| formula | space group | theory | result |
|---|---|---|---|
| LiPbIrH6 | F-43m | HSE | minimum optical phonon frequency ω_min at the Γ point (imaginary modes negative) 10.71 cm⁻¹ |
| rhombohedral B₆Si | R3̄m | HSE | minimum optical phonon frequency ω_min at the Γ point (imaginary modes negative) 233.8 cm⁻¹ |
| tetragonal SnAgZr | I4mm | MACE-MPA-0 (machine-learned potential) | minimum optical phonon frequency ω_min at the Γ point (imaginary modes negative) 78.11 cm⁻¹ |
| trigonal PbGe₂Si₅ | P3m1 | GGA-PBEsol | minimum optical phonon frequency ω_min at the Γ point (imaginary modes negative) 31.48 cm⁻¹ |
| tetragonal Mg₃BN₃ | P4/mmm | PET-MAD-S 1.6 (machine-learned potential) | minimum optical phonon frequency ω_min at the Γ point (imaginary modes negative) 157.4 cm⁻¹; average lattice thermal conductivity at 300 K 17.86 W m-1 K-1; lattice thermal conductivity perpendicular to the c axis at 300 K 20.50 W m-1 K-1; lattice thermal conductivity κL along c at 300 K 12.57 W m-1 K-1; isotopically pure lattice thermal conductivity κ_pure at 300 K, averaged over x, y and z 18.60 W m-1 K-1 |
| SrCaSe4 | P2/c | r²SCAN | minimum optical phonon frequency ω_min at the Γ point (imaginary modes negative) 27.24 cm⁻¹ |
| tetragonal AgLuF₄ | P4/mmm | WC | minimum optical phonon frequency ω_min at the Γ point (imaginary modes negative) 81.45 cm⁻¹ |
| orthorhombic Sn₄CGe₃ | Amm2 | r²SCAN | minimum optical phonon frequency ω_min at the Γ point (imaginary modes negative) 32.44 cm⁻¹ |